Simulation summary

Formula  System  Method  Remark  Result
MeOH adsorbed on Ge(111), with one H on each top Ge atom  coverage 0.80 per nm², intact  RPBE-D3//r2SCAN+rVV10  not checked against measurements  adsorption energy E_ads (negative = exothermic) -0.18 eV
reaction of the Cl⁻ anion with MoO2(OH)–OMoO2OH (model compound for MoO3) that cleaves the Mo–O linkage in water  3 further explicit waters, etchant at 1 mol/L, a path on which the metal first binds the new group  LC-ωPBE-D3(BJ)/SMD//B3LYP-D4  this method missed its lab check; the change with temperature is unreliable; the vibrations don't confirm a saddle; the metal has fewer neighbors than in many solids, so may react far more easily than its film; the metal may hold too few waters; ωB97M-V's barriers on metals are below measured ones; forms with a further bridge, which can be much lower, were left out  log10 of the Eyring rate constant per bond (s⁻¹) at 80 °C and 1 M etchant 6.8